First-principles data

formula	system	theory	remark	molecular adsorption energy, E(surface + molecule) − E(surface) − E(molecule) [eV]
amorphous SiO2 surface bearing 4.1 OH groups per nm²	tetraisopropoxohafnium adsorbed on a full inhibitor layer of (dimethylamino)trimethylsilane (bound by SiMe3(NMe2) + H* → SiC3H9* + C2H7N; 2.8 per nm²), simulation cell cross-section 1.45 nm²	ωB97M-V//r²SCAN+rVV10	not checked against measurements; one patch of a glass that a learned potential made; the slab has a lower form	-0.94